## La2Rh2CuGe3 (Amm2), (100) surface, ending in LaRhGe2 over LaRhCuGe
DFT-r2SCAN results
electron work function: 3.87 eV

## cubic diindium trioxide, Ga–Ti defect pair (Ga_In–Ti_In)
DFT-HSE06 results
total magnetisation (charge state +2): 1 Bohr magnetons
total magnetisation (charge state +1): 0 Bohr magnetons

## MoSr3O6 (No. 14), (010) surface plane, O-terminated, with O and SrO beneath, from the bulk band edges
DFT-HSE06 results
electron affinity (EA): 3.03 eV

## rhombohedral lanthanum aluminium oxide (No. 167), substitutional F on the O site, Δμ at the growth limit of lowest defect ΔHf
r²SCAN with HSE06 band edges results
remark: further charges may be stable
defect formation energy with EF halfway between the VBM and CBM: -0.89 eV